Task: estimate the r2SCAN+rVV10 result for BaLiNdS3 (Pnma).
Answer: distance to the next valence band 0.00 eV